DFT results

According to DFT (PBEsol), Zr3MoC2N2 (010) (space group Cm) (film 6.4 angstroms in thickness) has a vacuum work function of 3.27 eV.
According to r2SCAN meta-GGA, Sc4Rh2Ga (space group R-3m) has an a-axis lattice constant of 4.590 angstrom, a cell length c of 22.00 angstrom, a mass per unit volume of 5.651 g/cc, a mean nearest-neighbour (NN) spacing of 2.747 angstrom and a minimum distance between any two atoms of 2.726 angstrom.